DFT results

formula; system; method; remark; d(Cl–Si) [Å]; perpendicular height above the outermost heavy atom of the adsorbate-free substrate [Å]
hydroxylated (001) surface of anatase TiO2 with 4.7 terminal OH groups per nm²; "Cl atom (in Cl5Si2; bonded to Si; one of 5 alike) of the adsorbed product of the step O-H* + Si2Cl6 → O-Si(SiCl3)Cl2* + HCl (SiCl3 = trichlorosilyl), surface coverage 0.78 nm⁻²"; r²SCAN+rVV10; "the real surface's full reconstruction is left out; the product may have lower forms"; 2.04; 4.3